First-principles data

r²SCAN run on interstitial O in a stack with an a-Al2O3 dielectric and Pt(111) top and bottom electrodes, 3.9 Å inside the electrode from interface 1, 9.9×10¹³ per cm² (remark: one site in one model) finished: length of the O atom's shortest bond, to Pt = 1.98 Å, Bader charge of the O atom = -0.81 e
r²SCAN run on interstitial O in a stack of amorphous SiO2 between Pt(111) electrodes, 3.9 Å inside the electrode from interface 1, 9.9×10¹³ per cm² (remark: one site in one model) finished: length of the O atom's shortest bond, to Pt = 1.99 Å, Bader charge of the O atom = -0.82 e
r²SCAN run on interstitial O in a stack with an a-HfO2 dielectric and Pt(111) top and bottom electrodes, 2.9 Å inside the electrode from interface 1, 9.9×10¹³ per cm² (remark: one site in one model) finished: length of the O atom's shortest bond, to Pt = 2 Å, Bader charge of the O atom = -0.81 e